Computed values

monoclinic PdNiGe2 (space group P2_1/m, No. 11), -1.5% uniaxial deformation along [010] by LDA -> D(E) averaged from about 0.2 eV below to about 0.2 eV above EF 0.355 states/eV per atom
orthorhombic Ag3Cu3Sn2 (space group Pmm2, No. 25), shear strain of +1.5% between the [010] and [001] directions by PBE -> D(E) averaged from about 0.2 eV below to about 0.2 eV above EF 0.286 states/eV per atom, energy relative to the unstrained structure 0.312 meV/atom, stress in shear 0.396 GPa
rhombohedral VTiC2 (space group R-3m, No. 166) by LAK -> D(E) averaged from about 0.2 eV below to about 0.2 eV above EF 0.419 states/eV per atom, Fermi velocity averaged over the Fermi surface 4.221 10⁵ m/s
B1 AgF, (110) biaxial strain, ε = +1% by AM05 (remark: doubtful) -> D(E) averaged from about 0.2 eV below to about 0.2 eV above EF 0.189 states/eV per atom
monoclinic PdPtGeSi (space group Pm, No. 6) by AM05 -> D(E) averaged from about 0.2 eV below to about 0.2 eV above EF 0.262 states/eV per atom
orthorhombic CoB (space group Pnma, No. 62) by PBEsol (remark: doubtful) -> D(E) averaged from about 0.2 eV below to about 0.2 eV above EF 0.172 states/eV per atom
orthorhombic Zr2Ti2CrN5 (space group Immm, No. 71), uniaxial ε_[100] = +4.5%, ε⊥ = 0 by PBEsol -> D(E) averaged from about 0.2 eV below to about 0.2 eV above EF 0.423 states/eV per atom, spin polarization ratio near the Fermi energy 9.65 %, largest single-site spin moment (m_max) 2.605 Bohr magnetons, energy relative to the unstrained structure 28.67 meV/atom, axial stress under uniaxial loading (tensile positive) 19.27 GPa
GeMoTe3, two-dimensional crystal by PBEsol (remark: not the ground state) -> D(E) averaged from about 0.2 eV below to about 0.2 eV above EF 0.561 states/eV per atom, spin polarization ratio near the Fermi energy 70.28 %
hexagonal Mn3Ir (space group P6_3/mmc, No. 194), -2.25% uniaxial deformation along [1-100] by PBE -> D(E) averaged from about 0.2 eV below to about 0.2 eV above EF 1.104 states/eV per atom, energy relative to the unstrained structure 7.309 meV/atom, axial stress under uniaxial loading (tensile positive) -9.250 GPa
orthorhombic ordered Cu3Sn0.5Ge0.5 (space group Pmm2, No. 25), +3% uniaxial deformation along [001] by PBE -> D(E) averaged from about 0.2 eV below to about 0.2 eV above EF 0.293 states/eV per atom, axial stress under uniaxial loading (tensile positive) 1.946 GPa
AuIn2Sn2Sb (space group R3m), -1.2% biaxial strain in the (0001) plane by r2SCAN -> D(E) averaged from about 0.2 eV below to about 0.2 eV above EF 0.385 states/eV per atom, average in-plane normal stress (+ tensile, − compressive) -0.857 GPa
NiAs-type CuSn (space group P6_3/mmc, No. 194) by r2SCAN -> D(E) averaged from about 0.2 eV below to about 0.2 eV above EF 0.299 states/eV per atom, Fermi velocity averaged over the Fermi surface 11.76 10⁵ m/s